r2SCAN+D3(BJ) predicts that a neutral P-on-As antisite in B3PAsSb (space group Cm) (36-atom cell) has a calculated maximum gap around the Fermi energy of 0.818 eV and a calculated E_LUMO − E_HOMO of 0.818 eV.

SevenNet-l3i5 (machine-learned potential) predicts that a neutral Zn monovacancy (VZn) (site 3 of 3) in monoclinic Zn5MgO6 (space group P2) (24 atoms per supercell, pure elements as reference) has an E_f of 5.47 eV.

HSE06@PBE predicts that a neutral O vacancy (site 8 of 9) in La2Y3LuO9 (space group P3m1) (45-atom cell) has a calculated maximum gap around the Fermi energy of 3.266 eV and a calculated E_LUMO − E_HOMO of 1.994 eV.

PET-OMat-S (machine-learned potential) gives Ga2SiS (space group I-42d) a Hill-averaged shear modulus G_H of 37.72 GPa, an E_Hill of 93.50 GPa, a stiffness matrix element C11 of 93.17 GPa, a stiffness matrix element C12 of 44.22 GPa, a stiffness matrix element C13 of 40.85 GPa and a stiffness matrix element C33 of 99.98 GPa.